{"compound": "Pd8Al", "space_group": "#139", "method": "MACE-MPA-0 (machine-learned potential)", "lowest optical phonon at the zone centre (negative if imaginary) [cm⁻¹]": 91.85}
{"compound": "Sc4Sb3Se", "space_group": "#65", "system": "Nb-for-Sb substitution (site 1 of 2), 1 in 12", "method": "SG4", "density of states within about 0.4 eV of the Fermi level [states/eV per atom]": 0.435}
{"compound": "Ca2Zn3Ge", "space_group": "#26", "method": "r2SCAN+SOC", "remark": "doubtful: it includes the strain energy of another functional's geometry", "energy of formation [eV per atom]": -0.45}
{"compound": "SbSeCl", "space_group": "#186", "system": "As-for-Se substitution, 1 in 18", "method": "r2SCAN+D4", "remark": "doubtful: this method may have relaxed the cell to another structure than the given one", "substitution energy [eV]": 1.27}